Computed values

Crystal  Symmetry  Case  Theory  Result
orthorhombic In₃BiO₇  Cmcm, no. 63  -  DFT-HSE06  calculated energy gap 1.21 eV
RuCo2Ni2  R-3m  -  DFT-PBEsol  DOS near EF (about ±0.2 eV) 1.218 states/eV per atom; spin polarisation in the vicinity of the Fermi level -35.96 %; G_VRH 121.6 GPa; VRH Young's modulus 314.2 GPa; C11 450.1 GPa; C12 181.9 GPa
tetragonal Ga₂AlSb₃  I4̄m2, no. 119  -  GW (G0W0 from r2SCAN)  calculated minimum direct energy gap 1.295 eV
rhombohedral Ni₅AuSn₆  R3̄, no. 148  -0.75% biaxial strain in the (0001) plane  SevenNet-l3i5 (machine-learned potential)  E_strain 0.992 meV per atom; average of the two in-plane principal stresses (tension taken as positive) -1.152 GPa
monoclinic ScIn₂AlO₆  C2/m, no. 12  -  MACE-MPA-0 (machine-learned potential)  lowest zone-centre optic mode frequency (negative when imaginary) 55.82 cm⁻¹
trigonal In₅AlAs₃P₃  P3m1, no. 156  -  DFT-PBEsol  Debye temperature derived from elastic moduli 281.3 K
tetragonal Ag₂ScGaSe₄  I4̄, no. 82  -  PBE0  V/N 26.5 A^3/atom
monoclinic SrZrP₂O₈  C2/m, no. 12  -  r2SCAN+D3(BJ)-ATM  ΔHf -3.08 eV atom⁻¹